According to PBEsol on HSE06 geometries, Hf at a substitutional site in diamond (C) (charge +1, spin 1/2, about Cs symmetry, nucleus: C with 4 C at 1.51 to 1.55 Å, 2.22 Å from the atom with the most spin, mean of 2 alike) has an isotropic ¹³C hyperfine coupling constant of 19.3 MHz, a ¹³C anisotropic hyperfine parameter b (A∥ = a + 2b) of 4.05 MHz and an integrated spin magnetization in the atom's Voronoi volume of 0.031 electrons.
According to PBEsol on HSE06 geometries, the B–C complex (B_Si–C_Si) in 3C-SiC in #216 (3C polytype, charge 0, spin 1/2, about Cs symmetry, nucleus: C with 1 B at 1.64 Å and 3 Si at 1.90 to 1.91 Å, 3.18 Å from the atom with the most spin, mean of 2 alike) has an isotropic ¹³C hyperfine coupling constant of 7.27 MHz, a ¹³C anisotropic hyperfine parameter b (A∥ = a + 2b) of 3.30 MHz and an integrated spin magnetization in the atom's Voronoi volume of 0.030 electrons.